DFT results

[HSE06 on r2SCAN geometries] InGaZnO4 (amorphous, low density, 5.24 g/cm³), O atom (bonded to 2 In and 1 Zn; 3.52 Å from the defect) at an O vacancy holding two H (charge +2; as one H on metal and a hydroxyl; the missing O was bonded to 2 Ga and 1 Zn; nearest metals Ga at 1.9 Å, Ga at 1.9 Å, Zn at 2.6 Å, In at 3.6 Å and Ga at 3.8 Å) (remark: such values missed their lab check; a learned potential made the glass): nuclear quadrupole coupling constant C_Q of ¹⁷O = 4.23 MHz